At the harmonic transition-state theory on r2SCAN+rVV10//rev-vdW-DF2 level, (CH3)2NNH2* → CH3N(CH2)NH2* + H* on Ru(0001) precovered with 2.0 CH2CHCHCH2/nm² (lateral cell area: 1.02 nm²) (remark: the same calculation in rev-vdW-DF2 missed its lab check on clean surfaces' barriers; any barrier to entering the layer is left out; may be too fast, as any rise to the separated fragments isn't counted) shows a log₁₀ of the reaction probability per gas-surface collision at 300 °C, without blocking by the layer of 0.0.
According to harmonic transition-state theory on rev-vdW-DF2, the decomposition of surface-bound MoBr4 to surface-bound MoBr3 and Br on Mo(110) with 10.7 coadsorbed H atoms per nm² (lateral cell area: 1.12 nm²) (remark: this method missed its lab check on clean surfaces' barriers; any barrier to entering the layer is left out; may be too fast, as any rise to the separated fragments isn't counted) has a log₁₀ of the reaction probability per gas-surface collision at 300 °C, without blocking by the layer of 0.0.